HfZrCN(11-20) in R3m, 8.1 Å thick layer by PBEsol => average nearest-neighbor distance 2.182 Å, z_max − z_min of the slab's atomic positions 6.455 Å, shortest interatomic contact 2.112 Å
AlSe in C2/m, sheet, 4 layers by HSE06@PBE => ionization potential (IP) 5.3 eV
Hf2ZrS4Te2, neutral Zr-on-Hf antisite (Zr_{Hf}) in a sheet, supercell size: 36 atoms by r2SCAN => calculated maximum bandgap in the neighbourhood of the Fermi energy 0.849 eV, calculated energy separation between the highest filled and lowest empty states 0.849 eV
TiMo3N4 in P-6m2, neutral missing Ti atom (v_{Ti}), 32 atoms per supercell, pure elements as reference by PBEsol => formation enthalpy 3.7 eV
CoZn3O4 in Pm, Al substituting for Zn (site 3 of 3), 1 in 12 by HSE06 => total spin moment m_s of the cell 0.000 Bohr magnetons, largest atomic spin magnetic moment 2.466 Bohr magnetons
ordered Ta0.5Nb0.5As0.5P0.5(100) in Imm2, 6.7 Å thick layer by PET-MAD-S 1.6 (machine-learned potential) => surface formation energy 2.5 J m⁻²
vacancy-ordered double perovskite cesium tellurium chloride in Fm-3m, Bi substitutional on Te (Bi_{Te}), 1/4 substitution by LDA (remark: doubtful: it includes the strain energy of another functional's geometry) => energy of substitution -0.3 eV
In2Bi(11-20) in P63/mmc, 11.0 Å thick layer by PBE (remark: doubtful) => density of states within about 0.2 eV of the Fermi energy 0.491 states/eV per atom
Cu2ScInW4O16 in C2 by PBEsol => calculated bandgap energy 0.8 eV
ordered W0.5Mo0.5, (001) surface slab, film thickness ~13 Å, {110}-oriented with respect to the parent cubic axes, Ta in place of the outermost Mo by PBEsol+SOC (remark: doubtful: the average over energy may be far from the value at the Fermi level itself, and can even change the other way) => density of states within about 0.2 eV of the Fermi energy 0.697 states/eV per atom
TiTa2W3(100) in P2/m, 5.6 Å thick layer by PBE => surface formation energy 3.1 J m⁻²
TaSnSe4 in P2/m, 2D sheet, 1-layer-thick film by PBE+D3(BJ) => formation energy -0.4 eV per atom
AgCuAl3 in P3m1, neutral Cu-on-Ag antisite (Cu_{Ag}), supercell size: 30 atoms by PBEsol => density of states within about 0.4 eV of the Fermi energy 0.302 states/eV per atom
HfSnS4 in Imma, Al substituting for Sn, 1 in 4 by PBEsol => cell parameter a 7.134 Å, length of lattice vector b 7.187 Å, lattice constant c 10.35 Å, doped-site bond distance d_avg, averaged over the 6 nearest neighbours 2.447 Å, relative change in volume per atom -2.996 %
CaPd2Ge2 in I4/mmm by SCAN => density of states within about 0.4 eV of the Fermi energy 0.484 states/eV per atom
ordered Ge0.25Si0.75 in Cm by PET-OMat-S (machine-learned potential) => V/N 21 Å³ per atom
β-silicon nitride(0001), 5.9 Å thick layer by LDA => CBM depth below vacuum 4.1 eV; vs experiment: Si3N4 (amorphous): electron affinity = 2.1 eV
ordered Sn0.5Ge0.5O2 in Pnc2 by PBE+D3 => calculated maximum bandgap in the neighbourhood of the Fermi energy 0.861 eV, calculated energy separation between the highest filled and lowest empty states 0.861 eV
TiNbSi4(110) in F222, 4.1 Å thick layer by PBE => work function 4.1 eV
germanium (Ge) in P43212, (001) slab, H-terminated 10.5 Å slab by LDA (remark: doubtful: it includes the strain energy of another functional's geometry) => surface formation energy with respect to the bulk and H2 molecules 0.216 J m⁻²
RbMgBO3 in P63/mmc, Si substituting for B, 1 in 6 by r2SCAN (remark: doubtful) => energy of substitution 1.5 eV
PbSiCS in R3m, sheet, 1 layer by PBE+D3(BJ) => effective mass of electrons 0.24 m0
Fe4CoPt2Ni in Cm by LDA => density of states within about 0.4 eV of the Fermi energy 0.978 states/eV per atom, spin polarization near E_F -25.95 %, largest atomic spin magnetic moment 2.689 Bohr magnetons
rock-salt nickel oxide by PBEsol (remark: not the ground state; doubtful) => Fermi-surface average of v_F 3.633 10⁵ m/s
NiCu5(010) in C2/m, 7.5 Å thick layer by PBEsol => work function 4.5 eV
ordered Ge0.2Si0.8 in R3m, neutral Si-on-Ge antisite (Si_{Ge}) (site 2 of 2), supercell size: 40 atoms by PBEsol => calculated maximum bandgap in the neighbourhood of the Fermi energy 0.428 eV, calculated energy separation between the highest filled and lowest empty states 0.428 eV; vs experiment: Ge0.2Si0.8 (alloy, amorphous): optical gap = 1.62 eV (film, hydrogenated (a-Si1-xGex:H), glow discharge)
YTaO4 in P21/c, (010) surface, 9.9 Å film by revTPSS => ionization potential (IP) 7.4 eV
Nb12Al2GaSn in Fm-3 by PET-MAD-S 1.6 (machine-learned potential) => shear modulus (VRH average) 49.71 GPa, aggregate Young's modulus Y (VRH) 132.6 GPa, maximum zone-centre phonon frequency ω_max of the modelled cell 279.4 cm^-1, enthalpy of mixing ΔH_mix from the Pm-3 end members Nb6AlGa and Nb6AlSn -2.716 meV atom⁻¹, Poisson's ratio (Hill) 0.333, polycrystalline longitudinal sound velocity 5.014 km s⁻¹
SnTiO4 in I41md, (110) surface, 9.5 Å film by PBE => surface formation energy 0.8 J m⁻²
Ta2CSe(010) in Imm2, 8.1 Å thick layer by r2SCAN => work function 4.6 eV
BaSr3 in Fm-3m, neutral Ba interstitial, 32-atom cell, Ba-rich by MACE-MPA-0 (machine-learned potential) => formation enthalpy 1.7 eV
Ga3AlAs2Sb2 in P3m1 by LDA => density of states within about 0.4 eV of the Fermi energy 0.047 states/eV per atom